| Crystal | Case | Theory | Remark | Result |
|---|---|---|---|---|
| O vacancy near the interface in HfO2/SiO2/Si(110) | site bound to 4 Hf in a-HfO2, 2.9 Å away from interface 2, the first between SiO2 and HfO2 | r2SCAN | one site in one model; one charge is only metastable; the defect moves or rebonds away from this site; a nearby site is lower; a lower state of another sort isn't counted; a lower structure may be missing; the same calculation in HSE06 missed its lab check | transition level above valence band of Si (+2/+1) 2.61 eV |
| interstitial H near the interface of SiO2 on Si(001) under 1.5% biaxial compression | 5.7 Å into the amorphous SiO2 from interface 1, bonded to 1 O at charge +1, bonded to 1 Si at charge -1 | r2SCAN | one site in one model; one charge is only metastable; the same calculation in HSE06 missed its lab check | transition level above valence band of Si (+1/0) 1.17 eV; transition level above valence band of Si (0/-1) -0.02 eV |
| near-interface Si vacancy in HfO2/Si(001) | in Si, d = 1.7 Å from interface 1 (top Si(001) face/HfO2), site CN = 4 (Si) | TASK | one site in one model; includes a wider rearrangement of the stack; not converged with the cell's size; the same calculation in HSE06 missed its lab check | transition level above valence band of Si (+1/-1) 0.89 eV |
| V_O defect in the interface region of Al2O3 on Si(001) | within the amorphous Al2O3 layer, 6.7 Å from its boundary with the upper (001) face of Si (interface 1), bonded neighbors of the site: 3 Al | HISS | one site in one model; includes a wider rearrangement of the stack; not converged with the cell's size; a lower structure may be missing; the same calculation in HSE06 missed its lab check | transition level above valence band of Si (+2/0) 0.73 eV |
| H interstitial near the Si(001) interface with Si4O5N2 | 0.9 Å into Si from interface 1, 1 N bond(s) at q = +1, 1 Si bond(s) at q = -1 | TASK | one site in one model; its depth differs with its charge; the same calculation in HSE06 missed its lab check | transition level above valence band of Si (+1/-1) 0.68 eV |
| H interstitial near the Si(001) interface with Si3N4 | on the a-Si3N4 side, 1.3 Å from interface 2, bonds: 1 N at charge +1, 1 Si at charge -1 | TASK | one site in one model; one charge is only metastable; a lower state of another sort isn't counted; the defect moves or rebonds away from this site; its depth differs with its charge; the same calculation in HSE06 missed its lab check | transition level above valence band of Si (0/-1) -0.29 eV |